First-principles data

| formula | case | method | unpaired electrons (charge +1) | unpaired electrons (charge 0) | unpaired electrons (charge -1) |
|---|---|---|---|---|---|
| 2H-GaSb | interstitial antimony | r²SCAN+rVV10 with HSE06 band edges | 0.00 | 1 | 0.00 |